Rb2Cu2NiCl6 [P-1]
functional: r2SCAN+U+rVV10 shifted to the HSE06 gap
589 nm refractive index for polarization 27° off the c-axis: 1.79
principal refractive index at 589 nm (56° from b): 1.80
n(589 nm) nearly ⊥ bc: 1.89

marcasite-type RuTe2, I(Te)
functional: HSE06
trap level E_t − E_v (+/0): 0.55 eV
trap depth E_c − E_t (+/0): 0.53 eV
trap level E_t − E_v (0/-): 0.94 eV
trap depth E_c − E_t (0/-): 0.14 eV